Simulation summary

HSE06-D3(BJ) on r2SCAN+rVV10 geometries gives one H2O molecule interacting with a free-standing graphene sheet with a naphthalene-shaped ten-atom vacancy whose 8 edge atoms are each bonded to one H atom (remark: r2SCAN+rVV10 missed its lab check on the few such cases measured) an adsorption energy E_ads in the physisorbed state (negative when bound) of -0.320 eV.

ωB97M-V//ωB97X-D3(BJ) predicts that gaseous Si(CH2SiMe3)F3 (name: trifluoro(trimethylsilylmethyl)silane) has a positive-ion energy change on relaxing from the neutral's geometry of -1.07 eV.

ωB97M-V//ωB97X-D3(BJ) gives gaseous NFBr2 (name: dibromofluoroamine) a proportion of N 2p character in the MO containing the added electron in the highly elongated anion of 74 %, a proportion of Br 4p character in the MO containing the added electron in the highly elongated anion of 14 %, a proportion of F 2p character in the MO containing the added electron in the highly elongated anion of 10 % and a root-mean-square radius of the extra electron's orbital in the much stretched anion of 1.3 Å.

ωB97M-V//ωB97X-D3(BJ) gives the gas-phase dissociative electron attachment e⁻ + Ti(vinyl)4 → Ti(vinyl)3⁻ (rearranged) + C2H3 (remark: not checked against measurements; a ground state's spin is unsure) a 0 K thermochemical limit for the reaction of 1.90 eV.

r2SCAN+rVV10 gives a wurtzite ZnO(0001) capacitor with short-circuited Pt(111) electrodes (tFE = 8 cation layers, Pt (fcc) strained to the FE, abrupt interfaces, single domain, P pointing toward higher layer numbers) (remark: not checked against measurements) a polar cation–anion offset (out of plane, cation plane no. 7) of 0.64 Å and a polar cation–anion offset (out of plane, cation plane no. 8) of 0.71 Å.

transition-state theory on rev-vdW-DF2//r2SCAN+rVV10 predicts that the reaction [C6H4N3]* + MoCl5 → Cl* + [C6H4N3]MoCl4* at a full inhibitor layer of benzotriazole (bound by benzotriazole → C6H4N3* + ½ H2; 5.0 per nm²) on bare (100) face of TiN (supercell area 1.78 nm², p_gas = 10 Pa) (remark: not checked against measurements; a structure isn't fully relaxed; from a constrained structure, not a true saddle; its electronic state is in doubt; the adsorbed precursor is ionized, so this holds only at about one per cell; the final products' energy is unknown; with estimated vibrations) has a log10 of the net turnover frequency in s⁻¹ at 250 °C, neglecting competing reactions of -57.4, a log10 of the net turnover frequency in s⁻¹ at 400 °C, neglecting competing reactions of -45.1 and a log10 of the net turnover frequency in s⁻¹ at 550 °C, neglecting competing reactions of -37.3.

PBE0-D3(BJ)//ωB97X-D3(BJ) predicts that the gas-phase dissociative electron attachment e⁻ + n-C4F9 → 1-C4F8⁻ + F (parent molecule: nonafluorobutyl radical) (remark: not checked against measurements) has a 0 K thermochemical limit for the reaction of 2.06 eV.

scalar-relativistic LDA gives an isolated Si⁰–Sb⁰ atom pair (lowest potential curve found, separated-atom asymptote set to zero) (remark: not checked against measurements) a pair potential V(r) at r = 0.25 Å of 7630.8 eV, a pair potential V(r) at r = 0.3 Å of 5084.7 eV, a pair potential V(r) at r = 0.35 Å of 3526.4 eV, a pair potential V(r) at r = 0.45 Å of 1792.2 eV, a pair potential V(r) at r = 0.5 Å of 1325.7 eV and a pair potential V(r) at r = 0.6 Å of 780.2 eV.

a collision-limit estimate on ωB97M(2)//PBE0-D3(BJ) predicts that the gas-phase reaction La(SiH3)Cl2 → LaCl2 + SiH3 (remark: not checked against measurements) has a log10 of an upper bound on the high-pressure rate constant in s⁻¹ at 200 °C of -8.1, a log10 of an upper bound on the high-pressure rate constant in s⁻¹ at 300 °C of -3.7 and a log10 of an upper bound on the high-pressure rate constant in s⁻¹ at 400 °C of -0.6.

transition-state theory on RPBE//r2SCAN+rVV10 gives the reaction Si2H6(g) → SiH3* + SiH3* (dissociative adsorption; SiH3 goes to the As atom and SiH3 to the Si atom) at the two atoms of one dimer (bare Si and bare As) on otherwise H-passivated Si(001)-2×1 surface (surface cell area 2.36 nm²) (remark: r2SCAN+rVV10 missed its lab check on barriers) a log rate (base 10, s⁻¹ per free site) with the gas at 1 Torr as the initial state, at 400 °C of -3.8, a log rate (base 10, s⁻¹ per free site) with the gas at 1 Torr as the initial state, at 600 °C of -2.3, a log rate (base 10, s⁻¹ per free site) with the gas at 1 Torr as the initial state, at 800 °C of -1.3 and a log rate (base 10, s⁻¹ per free site) with the gas at 1 Torr as the initial state, at 1000 °C of -0.6.

rev-vdW-DF2 gives Al(N(CH3)2)Cp* → Al(N(CH3)2)* + Cp* on Al/Co-terminated CoAl(110) (* = adsorbed) a d(Al–C) at the transition state for the bond being cleaved of 2.82 Å, an imaginary frequency of the transition state (magnitude, rigid slab) of 133 cm-1, a net Bader charge of the adsorbate at the transition state of 0.08 e and a ΔZPE‡ (forward) of -0.01 eV.

rev-vdW-DF2 gives the dissociation of adsorbed CH3O into adsorbed CH3 and O on the Al/Ni-terminated NiAl(110) surface (remark: not checked against measurements) a surface reaction energy ΔE, each adsorbate in its own cell of -0.23 eV.